When trigonal ScTaNb [P3m1] is calculated with DFT (LDA), the DOS near E_F (about ±0.2 eV) is 1.219 states/eV per atom and the Fermi-surface average of v_F is 2.939 10⁵ m/s. We ran SCAN on Ti3Ru [Fm-3m] and found that its DOS near E_F (about ±0.2 eV) is 0.745 states/eV per atom, its Fermi-surface average of v_F is 4.054 10⁵ m/s, its spin polarisation of the electronic states near the Fermi level is -7.53 % and its largest local magnetic moment (spin contribution) is 1.379 μ_B. We ran TM on rhombohedral BaPtGe2 [R-3m] and found that its DOS near E_F (about ±0.2 eV) is 0.376 states/eV per atom and its Fermi-surface average of v_F is 5.926 10⁵ m/s. When TaPt2SSe5 [P3m1] is calculated with rVV10, the DOS near E_F (about ±0.2 eV) is 0.304 states/eV per atom, the polycrystalline shear modulus in the Voigt-Reuss-Hill approximation is 25.72 GPa, the aggregate Young's modulus Y (VRH) is 64.95 GPa, the elastic constant C11 is 136.7 GPa, the elastic constant C12 is 42.84 GPa and the elastic constant C13 is 25.65 GPa. We ran SOGGA11 on hexagonal U2NiHgSn2 [P-6m2] and found that its DOS near E_F (about ±0.2 eV) is 1.565 states/eV per atom and its largest local magnetic moment (spin contribution) is 0.000 μ_B. When hexagonal Mo3Rh2Ni [P-6m2] is calculated with vdW-DF-C09, the DOS near E_F (about ±0.2 eV) is 0.973 states/eV per atom. We ran DFT (PBEsol) on monoclinic NbWMo [C2/m] (under an applied pressure of 8 GPa) (remark: doubtful: the average over energy may be far from the value at the Fermi level itself, and can even change the other way) and found that its DOS near E_F (about ±0.2 eV) is 0.473 states/eV per atom. We ran r2SCAN-L on YPdGa [P-62m] (remark: doubtful) and found that its DOS near E_F (about ±0.2 eV) is 0.667 states/eV per atom. When tetragonal Ti4C5 [I4/m] is calculated with N12, the DOS near E_F (about ±0.2 eV) is 0.371 states/eV per atom. We ran revTPSS on hexagonal BaSrCo2O6 [P-6m2] and found that its DOS near E_F (about ±0.2 eV) is 0.404 states/eV per atom, its spin polarisation of the electronic states near the Fermi level is -98.71 % and its largest local magnetic moment (spin contribution) is 0.771 μ_B. We ran DFT (r2SCAN) on hexagonal Ti4AlSnC2 [P-6m2] and found that its DOS near E_F (about ±0.2 eV) is 0.339 states/eV per atom. We ran DFT (r2SCAN) on tetragonal CuTe [P42/mnm] and found that its DOS near E_F (about ±0.2 eV) is 0.823 states/eV per atom.